Computed values

Q: What does HSE give for Ra3SrN2F2 [Cm]?
A: The computed least direct gap is 1.81 eV.

Q: What does r²SCAN give for the (11$\bar{2}$4) surface of Rb$_{2}$Te [P6$_{3}$/mmc, #194]?
A: The surface energy is 0.22 J/m2.

Task: estimate the PBEsol+DMFT at 600 K with a fixed double counting, paramagnetic result for C$_{4}$NbTi$_{4}$ [I4/m, #87].
Answer: paramagnet's gap by DMFT 0.0 eV, mass enhancement by DMFT 1.11, electronic heat capacity coefficient γ by DMFT, per formula unit 10.4 mJ/(mol K²), largest instantaneous local moment along one axis by DMFT 1.69 μB and paramagnet's largest lasting local moment along one axis by DMFT 0.10 μB

Q: What does PET-MAD give for Cu$_{2}$GeS$_{2}$Se [Cmc2$_{1}$, #36] (temperature: 1200)?
A: The difference between the largest and the smallest expansion along the cell's axes, from 300 K to 1200 K, in dynamics under a universal potential is 2.7 10⁻⁶/K.

Q: What does r²SCAN give for the (100) surface of La12Ni6Pb [Im-3] (no spin)?
A: The surface energy is 0.88 J/m2.

Task: estimate the G0W0 with spin-orbit coupling result for CdAsP [C2].
Answer: computed band gap 1.25 eV

Q: What does r²SCAN give for BaCuGdTe$_{3}$ [Cmcm, #63]?
A: The density is 6.42 g/cm³, the energy above competing phases is -33 meV/atom and the cohesive energy is 4.26 eV/atom.

Task: estimate the r²SCAN result for Ca2Mn2Ni15 [R-3m] (remark: not an altermagnet).
Answer: spin polarisation of a current along its best direction 0.00 %, largest altermagnetic splitting 0.00 eV and mean altermagnetic splitting 0.000 eV

Q: What does r²SCAN give for AlPt$_{6}$Ti [Fm$\bar{3}$m, #225]?
A: The density is 17.37 g/cm³, the energy above competing phases is 21 meV/atom, the cohesive energy is 6.12 eV/atom and the states at Fermi level is 0.46 per eV per atom.

Q: What does revTPSS give for Al$_{3}$Fe$_{4}$Ga [P2/m, #10]?
A: The net moment is 0.00 μB/atom.

Q: What does diffusion Monte Carlo on cohesion (with LDA's fixed nodes, against r²SCAN) give for BaC$_{2}$O$_{6}$Rb$_{2}$ [R$\bar{3}$m, #166]?
A: The correction by diffusion Monte Carlo to the cohesive energy is -0.03 eV per atom.

Task: estimate the PBEsol+DMFT at 600 K with a fixed double counting result for AlFe$_{4}$Ge [C2/m, #12].
Answer: magnetic ions' share of the states at the poorer edge of the gap by DMFT, taken as 0 if there is no gap or a wide band sets it 0.00 % and mean lasting moment of the Fe atoms by DMFT 1.76 μB

Q: What does r²SCAN give for P$_{4}$Pd$_{4}$Ti$_{5}$ [I4/m, #87]?
A: The density is 6.96 g/cm³, the energy above competing phases is 16 meV/atom, the cohesive energy is 5.13 eV/atom and the states at Fermi level is 0.58 per eV per atom.

Task: estimate the r²SCAN result for LuBi2O4Br [P4/mmm].
Answer: bulk modulus 77 GPa

Task: estimate the r²SCAN result for InSc$_{2}$ [P6$_{3}$/mmc, #194] (remark: the magnetic order is undecided).
Answer: net moment 0.31 μB/atom

Q: What does r²SCAN give for IrNiO$_{6}$Sr$_{2}$ [I4/m, #87]?
A: The density is 7.19 g/cm³, the energy above competing phases is -32 meV/atom and the cohesive energy is 5.17 eV/atom.